DFT results

RPBE run on Cu diffusion along the coincidence interface of Ru(0001) with β-Si3N4(0001), 25:3 supercell match, relative rotation 30°, with the strain (2.6% and 2.6%) applied to Si3N4 (remark: the same calculation in r2SCAN missed its lab check; an idealized interface) finished: substitutional Cu energy relative to the most stable Cu site there = 0.00 eV, energy difference between the substitutional Cu–vacancy pair on Ru sites and the most stable state of Cu there = 0.89 eV, interstitial or interstitialcy Cu defect energy, with the most stable Cu state there as zero = 1.01 eV